At the RPBE-D3(0) on r2SCAN+rVV10 geometries level, one Se atom on free-standing monolayer h-BN with a Stone–Wales defect (the relaxed defect's two sides differ, and one is called the upper) (remark: r2SCAN+rVV10 missed the one such barrier measured; bonds of the sheet break open; new bonds form within the sheet; a lower site may be missing; the atom heals the defect; the atom probably desorbs more easily than it passes; partly strain, at r2SCAN+rVV10's lattice constant) shows a ΔE‡ for passage from above, landing-site reference of 3.88 eV and a barrier for passage through the layer for an atom arriving from below, measured from where it lands of 3.88 eV.
At the r2SCAN+rVV10 level, the etch step (*N)3Si(NH2) + HF(g) → (*N)2SiF(NH2) + *NH (HF breaking the Si-N back bond) on β-Si3N4(10-10) with 4.5 NH2 and 4.5 NH per nm² (1.32 nm² cell) (remark: charges from the smooth valence density) shows a QTAIM charge of the reacting N atom in the transition state of -2.12 e, a QTAIM charge of the reacting Si atom in the transition state of 3.03 e, a QTAIM charge of the reacting F atom in the transition state of -0.82 e and a QTAIM charge of the reacting H atom in the transition state of 0.57 e.
At the r2SCAN+rVV10 level, ZrCl4 on GaN(0001) with Cl:top-Ga = 3:4 (coverage 0.95 per nm², intact) (remark: not checked against measurements; the slab has an unscreened polarization field; a bond of the surface opens) shows an adsorption energy, defined as E(adsorbate/surface) − E(surface) − E(free adsorbate) of -0.51 eV.
At the r2SCAN+rVV10 level, Ge_2O≡Ge dangling bond near the Ge(001)/SiO2 interface (0.6 Å into the Ge from interface 1, total charge 0, reaction: Ge• + HCl → Ge-Cl + H) (remark: one path at one site in one model; an end point may not be fully relaxed; may include a change elsewhere in the stack; not checked against measurements) shows a reaction energy at infinite separation of reactants and products of 1.53 eV.
According to HSE06 on r2SCAN geometries, an O atom (bonded to 4 In; 2.39 Å from the defect) at an O vacancy with one H 4.1 Å away (charge +1; as H on metal; the missing O was bonded to 4 In; the metals nearest to the vacant site are In at 2.2 Å, In at 2.3 Å, In at 2.5 Å, In at 2.7 Å and Zn at 2.9 Å) in amorphous In-Zn oxide (In:Zn = 5:1) (remark: such values missed their lab check; a learned potential made the glass) has a ¹⁷O QCC (C_Q) of 2.52 MHz.
At the PBEsol on HSE06 geometries level, Ga_{Si}-Ga_{Si} in 4H-SiC (4H polytype, charge -1, spin 1/2, on the hexagonal site of Si and the hexagonal site of Si, about Cs symmetry, nucleus: C with 2 Si at 1.82 to 1.83 Å and 2 Ga at 2.01 to 2.03 Å, with the most spin) shows an isotropic ¹³C hyperfine coupling constant of 16.2 MHz, a b(¹³C) (where A∥ = a + 2b) of 21.6 MHz and a Voronoi spin population of the atom of 0.230 electrons.
At the RPBE on r2SCAN geometries level, the point defect Cr_{W} in W2C in #162 (remark: not checked against measurements) shows a heat of solution of chromium (references: bulk Cr and bulk W) of -0.04 eV.
At the PBE0-D3(BJ)//ωB97X-D3(BJ) level, the gas-phase ion-pair formation e⁻ + CoCp(CO)(OH2) → CoCp(OH2)⁻ (rearranged) + CO⁺ + e⁻ (remark: not checked against measurements; a ground state's spin is unsure) shows a 0 K thermochemical threshold energy of 14.26 eV.
At the r2SCAN+rVV10 level, a 4-atom Fe cluster on bare CoSi2(111), ending in a Si-Co-Si trilayer (lowest heaped or upright form) shows a shortest Fe-Fe bond length in the cluster of 2.25 Å, a d_min to surface Si of 2.28 Å, a Bader net charge on the supported cluster (positive = electron-deficient) of 0.64 e, a Hirshfeld-partitioned net spin moment on the supported cluster of 11.5 μ_B and an adhesion energy relative to the free cluster frozen in its supported geometry (positive = bound) of 8.97 eV.
At the PBEsol level, a single manganese adatom on a bare GaAs(110) surface (unreacted with the surface) (remark: the same calculation in r2SCAN+rVV10 missed its lab check) shows an E_bind vs. free atom (> 0 if bound) of 2.59 eV.
At the PBE0-D3(BJ)//ωB97X-D3(BJ) level, the gas-phase silylation Pt(CH3)3Cp + SiH4 → Pt(SiH3)(CH3)2Cp + CH4 (remark: not checked against measurements) shows a heat of reaction ΔH at 298 K of -127.5 kJ/mol.
At the r2SCAN level, GaAs (F-43m) with Ca on 3.12% of the Ga sites (6.9×10²⁰ cm⁻³) (periodic array of neutral dopants, at the undoped r2SCAN lattice, no spin-orbit coupling) (remark: the same calculation in HSE06 missed its lab check) shows a calculated doped-minus-undoped band gap difference using the host-like band edges of -0.012 eV.
At the r2SCAN level, vacancy-mediated Ag diffusion in VN in #187 (on V's site, paired with a vacancy of V) (remark: not checked against measurements; a structure wasn't relaxed in its final electronic state) shows a solute–vacancy binding energy (positive = attractive) of 0.45 eV.
According to r2SCAN with semicore states, an O atom (bonded to 1 In, 1 Ga and 2 Zn at 1.83 to 2.15 Å) in amorphous indium gallium zinc oxide with an atomic ratio of In:Ga:Zn = 1:3:2 (defect-free, quenched sample 6) (remark: such values missed their lab check; a learned potential made the glass) has a ¹⁷O QCC (C_Q) of -2.59 MHz.
According to optB88-vdW//rev-vdW-DF2, Ir(CH2CHCH) adsorbed on Al/Ir-terminated IrAl(110) precovered with 5.9 Al(CH3) per nm² (1.02 nm² cell) (remark: the same calculation in rev-vdW-DF2 missed its lab check on clean surfaces; the layer rearranges into a higher form than its reference, and a lower one may exist; an adsorbed state may be short-lived) has a formation energy E_f with respect to solid iridium and gaseous CH4 and H2 of 2.93 eV and a change in adsorbate binding energy from the clean surface (positive = weakened, negative = strengthened) of -0.62 eV.
At the rev-vdW-DF2 level, a bilayer of PtSSe (S-Pt-Se from the bottom) on PtSSe (Se-Pt-S from the bottom) in AcB CaB stacking (sites lettered from the bottom, anions in capitals) (remark: not checked against measurements) shows a calculated E_gap of 0.62 eV.
According to rev-vdW-DF2, an ordered monolayer of the thiol C18H38S (R-SH → RS* + ½ H2, R = octadecyl) on bare (100) surface of TiC (5.36 molecules per nm², 1 per cell) has a no. of gauche bonds in tails of 0 per cell, an avg. no. of bonds to substrate of 3 per molecule, a S–C adsorption bond length (S of the molecule, C of the surface) of 1.83 Å and an average S–Ti bond length (molecule–surface) of 2.54 Å.
According to PBEsol, Sn in #141 (white-tin-type structure, in tension along [001], other stresses relaxed) has a true tensile stress at 1% strain of 0.78 GPa and a true tensile stress at 2.5% strain of 1.78 GPa.
At the DD-r2SCAN level, Na_{i}-C_{Si} in Si (net spin 0 μB at charge +1 and 1 μB at charge 0) (remark: a lower electronic state was found; one charge is never the lowest (negative U); the pair isn't bound at some charges; such values missed their lab check) shows a Franck–Condon energy E_FC in final charge state +1, from the ground-state geometry of initial charge state 0 of 1.00 eV.
At the RPBE on r2SCAN geometries level, Be in solid solution in TaN in #187 (rich limits set by the pure elements or spontaneous vacancies, ignoring other compounds) (remark: not checked against measurements) shows an equilibrium E_a for interstitial diffusion from the ground-state site, Ta-rich of 3.92 eV and an equilibrium E_a for interstitial diffusion from the ground-state site, N-rich of 5.80 eV.
At the ωB97M-V/SMD//B3LYP-D4 level, OH⁻ attack on Si(SiH3)3–Cl (molecular model of silicon after a halogen etch) in water with rupture of the Si–Cl bond (6 further explicit waters, etchant at 1 mol/L, an alternative to the lowest path found, associative path) (remark: this method missed its lab check; rough, as a constrained structure stands in for a saddle) shows a largest free energy barrier at 25 °C measured from the reactants or any preceding minimum of 30.4 kJ/mol.
At the r2SCAN+rVV10 on rescaled rev-vdW-DF2 geometries level, one Mo atom filling a single Si vacancy 2.6 Å beneath the Si/Ti-terminated (0001) facet of Ti5Si3 (remark: the same calculation in rev-vdW-DF2 missed its lab check on pure metals; the slab may have a lower magnetic state) shows a substitution energy of Mo for Si relative to bulk Mo and bulk Si of 2.81 eV and an E_seg (vs. equivalent site 5.1 Å deep, negative when this site is preferred) of -0.32 eV.
At the harmonic transition-state theory on optB88-vdW//rev-vdW-DF2 level, CH3C(CH)NC(CH2)NC(CH2)CH2* → CH3C(C)NC(CH2)NC(CH2)CH2* + H*, Al/Cu-terminated η2-CuAl(001), axes b < c < a (remark: the same calculation in rev-vdW-DF2 missed its lab check on barriers) shows a log10 of the forward rate constant in s⁻¹ at 200 °C of -1.2, a log10 of the forward rate constant in s⁻¹ at 300 °C of 1.3, a log10 of the forward rate constant in s⁻¹ at 400 °C of 3.0 and a log10 of the reverse rate constant in s⁻¹ at 300 °C, per site at unit coverages of 4.2.
According to r2SCAN on HSE06 geometries, V_{N}-B_{N} in h-BN (at the measured lattice, charge 0, spin 1/2, about Cs symmetry, nucleus: N with 3 B at 1.44 to 1.45 Å, 3.59 Å from the atom with the most spin, mean of 2 alike) (remark: in a test radical the isotropic part was over 25% off the all-electron value) has an isotropic ¹⁴N hfcc of 3.02 MHz and an axial part b of the ¹⁴N hyperfine interaction (A∥ = a_iso + 2b) of 0.89 MHz.
According to r2SCAN, Ni at the coincidence interface of Mo(110) with Ti(0001) (most stable interstitial site, one solute atom per 1.05 nm², matched at 15:14 surface cells, rotated by 0.4°, Ti strained by 1.4% and -0.6%) (remark: not checked against measurements; an idealized interface, with no sites tried inside the Ti; the partner has distorted; may depend strongly on the coverage) has an E_seg relative to a substitutional site in bulk Mo (negative if bound) of -2.01 eV.
At the HSE06 level, O-vacancy defect near the interface of an amorphous HfO2 film on amorphous SiO2 (2.7 Å into the amorphous HfO2 from interface 1) (remark: one site in one model; includes a wider rearrangement of the stack; a lower structure may be missing; this method missed its lab check) shows a +2/+1 CTL referenced to the VBM of amorphous HfO2 of 4.07 eV.
At the ωB97M-V//r2SCAN+rVV10 level, the reaction Ti* + ZrCl4(g) → [1 Zr in Ti's place]* + TiCl4(g) at a top Ti atom (originally bonded to 5 O) on bare anatase TiO2(101) (1.55 nm² cell) (remark: not checked against measurements) shows a conversion-step reaction energy (negative = exothermic) of 0.17 eV.
At the PBEsol ΔSCF on r2SCAN+rVV10 geometries level, a C atom (in C2H6N; bonded to 3 H and N; one of 2 alike) of the adsorbed product of the step Ti(NMe2)4 → Ti(NMe2)3* + NMe2* on adsorbate-free Ta (110) facet (coverage 0.81 per nm²) (remark: its lab check passed, but had no case like this; the product may have lower forms) shows a BE(C 1s) relative to the Fermi edge with single-line experimental calibration of 285.39 eV.
According to RPBE, an intact Si-O bond near the SiO2/Si interface on the (001) face (0.7 Å into the amorphous SiO2 from interface 1, total charge 0, reaction: Si-O + NH3 → Si-NH2 + H-O) (remark: one path at one site in one model; the bonds that change differ from those named; more than one step, with one saddle converged; not checked against measurements) has an activation barrier in the forward direction of 2.63 eV and a reverse reaction barrier of 0.88 eV.
According to HSE06, Y_{Zr}-Y_{Hf} in ordered Hf0.5Zr0.5O2 in #7 (polar orthorhombic phase, Hf and Zr in alternate (001) planes, charge -1, spin 1/2, about C1 symmetry, nucleus: O with 2 Hf at 2.12 to 2.16 Å, 1 O at 2.36 Å and 1 Y at 2.38 Å, with the most spin) (remark: this charge is never the stable one) has a ¹⁷O A-tensor eigenvalue of smallest magnitude of 51.9 MHz, a ¹⁷O principal hyperfine coupling constant (middle by magnitude) of 53.2 MHz, a ¹⁷O HFC principal value A_ii (greatest in magnitude) of -257 MHz and a core-polarization contribution to the ¹⁷O isotropic hyperfine coupling constant of 88.3 MHz.
At the r2SCAN level, S substituting for Mo at the coincidence interface of tetragonal MoSi2(110) with Ru(0001) (one solute atom per 1.24 nm², matched at 7:19 surface cells, rotated by 4.2°, Ru strained by 1.6% and 1.3%) (remark: this method missed its lab check; an idealized interface, with no sites tried inside the Ru; the conductor would break within itself first) shows a solute-induced change in the work of separation per solute atom in the Rice-Wang model, solute on the MoSi2 side after fracture (negative = embrittling) of -3.22 eV and a ΔW_sep (solute on the MoSi2 fracture surface) of -0.42 J/m^2.
According to rev-vdW-DF2, the reaction Ru(acac)2(CO)2* + H* → Ru(acac)(CO)2* + Hacac* on Ru(0001) precovered with 7.5 H per nm² (1.59 nm² cell, Hacac: acetylacetone (enol), acac: acetylacetonate) (remark: this method missed its lab check on clean surfaces' barriers; only an estimate, as no saddle converged) has an activation barrier with respect to the separately adsorbed reactants of 1.54 eV.